First-principles data

Calculations on CuGe₃Se₄ (Pmn2₁, no. 31) with r2SCAN yield an electrons per atom (filled shells, Cu 3d) of 9.8, a band centre from the Fermi level (filled shells, Cu 3d) of -1.87 eV, an electrons per atom (filled shells, Ge 4s) of 1.8, a band centre from the Fermi level (filled shells, Ge 4s) of -7.44 eV, an electrons per atom (filled shells, Ge 4p) of 2.0 and an electrons per atom (filled shells, Se 4p) of 4.4. With r2SCAN, we obtain for Bi₆O₁₆S₂Zn (C2, no. 5) an electrons per atom (filled shells, Bi 6s) of 1.8, a band centre from the valence band top (filled shells, Bi 6s) of -7.95 eV, an electrons per atom (filled shells, Bi 6p) of 1.3, a band centre from the valence band top (filled shells, Bi 6p) of -3.23 eV, an electrons per atom (filled shells, Zn 3d) of 9.9 and a band centre from the valence band top (filled shells, Zn 3d) of -4.36 eV. With r2SCAN, we obtain for CaFeIr (Imma, no. 74) an electrons per atom (filled shells, Fe 3d) of 6.6, a band centre from the Fermi level (filled shells, Fe 3d) of -3.06 eV, an electrons per atom (filled shells, Ir 5d) of 8.4 and a band centre from the Fermi level (filled shells, Ir 5d) of -2.62 eV. With r2SCAN, we obtain for Cu₅Pt₂ (C2/c, no. 15) an electrons per atom (filled shells, Pt 5d) of 9.2, a band centre from the Fermi level (filled shells, Pt 5d) of -3.21 eV, an electrons per atom (filled shells, Cu 3d) of 9.8 and a band centre from the Fermi level (filled shells, Cu 3d) of -2.64 eV. Calculations on Ca₃O₆Sb (C2/m, no. 12) with r2SCAN yield an electrons per atom (filled shells, Sb 5s) of 0.6, a band centre from the Fermi level (filled shells, Sb 5s) of -7.02 eV, an electrons per atom (filled shells, Sb 5p) of 1.0, a band centre from the Fermi level (filled shells, Sb 5p) of -3.89 eV, an electrons per atom (filled shells, O 2p) of 5.2 and a band centre from the Fermi level (filled shells, O 2p) of -1.70 eV. Calculations on Ga₂Ru₂Sc (P4/mbm, no. 127) with r2SCAN yield an electrons per atom (filled shells, Sc 3d) of 1.7, a band centre from the Fermi level (filled shells, Sc 3d) of -2.33 eV, an electrons per atom (filled shells, Ru 4d) of 7.5, a band centre from the Fermi level (filled shells, Ru 4d) of -2.34 eV, an electrons per atom (filled shells, Ga 4s) of 1.0 and a band centre from the Fermi level (filled shells, Ga 4s) of -7.57 eV. With r²SCAN+rVV10, we obtain for CuHPO3·2H2O (P21/c) an electrons per atom (filled shells, Cu 3d) of 9.2, a band centre from the valence band top (filled shells, Cu 3d) of -1.88 eV, an electrons per atom (filled shells, H 1s) of 0.5, a band centre from the valence band top (filled shells, H 1s) of -6.52 eV, an electrons per atom (filled shells, P 3p) of 1.5 and a band centre from the valence band top (filled shells, P 3p) of -6.11 eV. With r²SCAN+U, we obtain for CaMgMnO4F (C2/c) an electrons per atom (filled shells, Mn 3d) of 4.8, a band centre from the valence band top (filled shells, Mn 3d) of -4.30 eV, an electrons per atom (filled shells, O 2p) of 5.0, a band centre from the valence band top (filled shells, O 2p) of -2.89 eV, an electrons per atom (filled shells, F 2p) of 5.8 and a band centre from the valence band top (filled shells, F 2p) of -4.37 eV. Calculations on La3Ge3Br2 (C2/m) with r²SCAN+rVV10 yield an electrons per atom (filled shells, Ge 4p) of 2.7, a band centre from the Fermi level (filled shells, Ge 4p) of -2.66 eV, an electrons per atom (filled shells, Br 4p) of 5.3 and a band centre from the Fermi level (filled shells, Br 4p) of -5.18 eV. With r2SCAN, we obtain for As₂C₂Hf₃Ta (P3m1, no. 156) an electrons per atom (filled shells, As 4p) of 3.7 and a band centre from the Fermi level (filled shells, As 4p) of -3.31 eV. Calculations on CuC2S2O6F6 (P-1) with r²SCAN+rVV10 yield an electrons per atom (filled shells, O 2p) of 4.8, a band centre from the valence band top (filled shells, O 2p) of -4.00 eV, an electrons per atom (filled shells, F 2p) of 5.2 and a band centre from the valence band top (filled shells, F 2p) of -5.94 eV. With r²SCAN+U, we obtain for AcPuO4(OH)2 (P-1) an electrons per atom (filled shells, Ac 6d) of 0.9, a band centre from the valence band top (filled shells, Ac 6d) of -2.46 eV, an electrons per atom (filled shells, Ac 5f) of 0.3, a band centre from the valence band top (filled shells, Ac 5f) of -1.85 eV, an electrons per atom (filled shells, Pu 6d) of 1.6 and a band centre from the valence band top (filled shells, Pu 6d) of -3.22 eV. Calculations on Cl₂K₅NbO₄ (Amm2, no. 38) with r2SCAN yield an electrons per atom (filled shells, Cl 3p) of 5.8 and a band centre from the valence band top (filled shells, Cl 3p) of -1.07 eV. Calculations on Pr3Zn11 (Immm) with r2SCAN yield an electrons per atom (filled shells, Pr 5d) of 3.1, a band centre from the Fermi level (filled shells, Pr 5d) of -2.04 eV, an electrons per atom (filled shells, Zn 3d) of 10 and a band centre from the Fermi level (filled shells, Zn 3d) of -7.42 eV. With r²SCAN+rVV10, we obtain for C14H12N2O4Pb (P-1) an electrons per atom (filled shells, N 2p) of 4.1, a band centre from the valence band top (filled shells, N 2p) of -5.80 eV, an electrons per atom (filled shells, H 1s) of 0.6, a band centre from the valence band top (filled shells, H 1s) of -6.50 eV, an electrons per atom (filled shells, Pb 6s) of 1.9 and a band centre from the valence band top (filled shells, Pb 6s) of -5.98 eV. Calculations on LaPdGa4 (Cmcm) with r2SCAN yield an electrons per atom (filled shells, La 5d) of 2.3, a band centre from the Fermi level (filled shells, La 5d) of -2.75 eV, an electrons per atom (filled shells, La 4f) of 0.2, a band centre from the Fermi level (filled shells, La 4f) of -1.54 eV, an electrons per atom (filled shells, Pd 4d) of 9.2 and a band centre from the Fermi level (filled shells, Pd 4d) of -3.97 eV. With r²SCAN+rVV10, we obtain for I₈K₆Pb (Fm3̄m, no. 225) an electrons per atom (filled shells, K 3p) of 6.0, a band centre from the valence band top (filled shells, K 3p) of -12.62 eV, an electrons per atom (filled shells, Pb 6s) of 2.0, a band centre from the valence band top (filled shells, Pb 6s) of -6.54 eV, an electrons per atom (filled shells, Pb 6p) of 1.6 and an electrons per atom (filled shells, I 5p) of 5.6. Calculations on TiTaCrRh (P4mm) with r2SCAN yield an electrons per atom (filled shells, Ti 3d) of 2.8, a band centre from the Fermi level (filled shells, Ti 3d) of -2.04 eV, an electrons per atom (filled shells, Ta 5d) of 3.9, a band centre from the Fermi level (filled shells, Ta 5d) of -2.84 eV, an electrons per atom (filled shells, Cr 3d) of 5.3 and a band centre from the Fermi level (filled shells, Cr 3d) of -1.50 eV. With r²SCAN+U, we obtain for Al₂CrLi₂O₈Sb (Cm, no. 8) an electrons per atom (filled shells, Sb 5p) of 1.1, a band centre from the valence band top (filled shells, Sb 5p) of -5.70 eV, an electrons per atom (filled shells, O 2p) of 5.1 and a band centre from the valence band top (filled shells, O 2p) of -3.47 eV. With r2SCAN, we obtain for SnTiY (P4/nmm, no. 129) an electrons per atom (filled shells, Sn 5p) of 3.3 and a band centre from the Fermi level (filled shells, Sn 5p) of -2.32 eV. Calculations on Ag₂AuGaY₄ (R3̄m, no. 166) with r2SCAN yield an electrons per atom (filled shells, Ga 4s) of 1.2, a band centre from the Fermi level (filled shells, Ga 4s) of -6.33 eV, an electrons per atom (filled shells, Ga 4p) of 2.7 and a band centre from the Fermi level (filled shells, Ga 4p) of -1.84 eV. With r2SCAN, we obtain for IrPtZn6 (Fmmm) an electrons per atom (filled shells, Ir 5d) of 8.6, a band centre from the Fermi level (filled shells, Ir 5d) of -2.55 eV, an electrons per atom (filled shells, Pt 5d) of 9.3, a band centre from the Fermi level (filled shells, Pt 5d) of -3.65 eV, an electrons per atom (filled shells, Zn 3d) of 10 and a band centre from the Fermi level (filled shells, Zn 3d) of -7.68 eV. With r2SCAN, we obtain for CaZnGa3 (I4mm) an electrons per atom (filled shells, Zn 3d) of 9.9, a band centre from the Fermi level (filled shells, Zn 3d) of -7.82 eV, an electrons per atom (filled shells, Ga 4s) of 1.2, a band centre from the Fermi level (filled shells, Ga 4s) of -6.49 eV, an electrons per atom (filled shells, Ga 4p) of 2.6 and a band centre from the Fermi level (filled shells, Ga 4p) of -3.41 eV. Calculations on RbLa2CuS4 (Cmcm) with r²SCAN+rVV10 yield an electrons per atom (filled shells, Rb 4p) of 6.0, a band centre from the valence band top (filled shells, Rb 4p) of -10.50 eV, an electrons per atom (filled shells, La 5d) of 1.8, an electrons per atom (filled shells, La 4f) of 0.2, a band centre from the valence band top (filled shells, La 4f) of -1.67 eV and an electrons per atom (filled shells, Cu 3d) of 9.7.